DFT results

Q: What does SevenNet-l3i5 (machine-learned potential) give for Sr<sub>2</sub>RhPtSi<sub>2</sub> (P-4m2, #115) (remark: doubtful: it relaxed to a cell whose proportions differ from the given one's by over 8%)?
A: The elastic constant C<sub>11</sub> is 77.81 GPa, the elastic constant C<sub>12</sub> is 28.16 GPa, the elastic constant C<sub>13</sub> is 3.97 GPa, the elastic constant C<sub>33</sub> is -15.06 GPa and the elastic constant C<sub>44</sub> is 9.20 GPa.

Q: What does r2SCAN give for In<sub>4</sub>NSb<sub>3</sub> (R3m, #160) (under an applied pressure of 6 GPa)?
A: The relative volume variation is -9.576 %.

Q: What does PBEsol give for AgHg2ScSe2S2 (P1)?
A: The formation enthalpy is -0.61 eV per atom.

Task: estimate the HSE06 result for La<sub>2</sub>Zr<sub>2</sub>O<sub>7</sub> (Fd-3m, #227).
Answer: calculated electronic band gap 5.66 eV

Task: estimate the PET-MAD-S 1.6 (machine-learned potential) result for ordered Hf<sub>0.5</sub>Zr<sub>0.25</sub>Ti<sub>0.25</sub>N (C2/m, #12) ((100) in-plane biaxial strain of -1.5%).
Answer: volume 11.1 Å³ per atom

Task: estimate the r2SCAN result for weberite-type La<sub>3</sub>NbO<sub>7</sub> (Pnma, #62) ((100) in-plane biaxial strain of +2.4%).
Answer: lowest zone-center optical phonon frequency (negative if imaginary) 54.41 cm⁻¹, ε<sub>∞</sub> (isotropic average) 4.534 and long-wavelength index of refraction (isotropic average) 2.129

Q: What does PBEsol give for PtPdSi<sub>4</sub> (R-3m, #166)?
A: The volume is 16.0 Å³ per atom.

Task: estimate the vdW-DF3-opt2 result for zincblende BeS (F-43m, #216) ((001) in-plane biaxial strain of +1%).
Answer: ΔE vs. the undeformed cell 1.329 meV per atom and avg. in-plane stress (+ = tension) 1.661 GPa

Task: estimate the sX-LDA result for TlCdCrCl<sub>6</sub> (P312, #149).
Answer: calculated electronic band gap 2.70 eV

Q: What does PBEsol give for LuCr<sub>2</sub>AlO<sub>6</sub> (R3, #146)?
A: The magnetic moment is 0.60 μ_B/atom.

Q: What does HSE06+D3(BJ) give for RhSeSO<sub>8</sub> (Cm, #8) (under an applied pressure of 2 GPa)?
A: The maximum spin magnetic moment on a single atom is 0.552 μB.

Task: estimate the r2SCAN result for SnGeO3 (P-31m) (remark: doubtful).
Answer: hole conductivity effective mass (directional harmonic mean) 3.456 mₑ